Computed values

According to RPBE ΔSCF on r2SCAN+rVV10 geometries, a surface Cu atom (bonded to 8 Cu, and to O of the adsorbate; 0.1 Å above the adsorbate-free surface's top heavy atom) beside intact adsorbed EtOH on bare Cu(100) slab (θ = 0.99 nm⁻²) has a BE(Cu 2p3/2) relative to the Fermi edge with single-line experimental calibration of 932.33 eV and a XPS chemical shift of Cu 2p3/2 from the substrate component of -0.48 eV.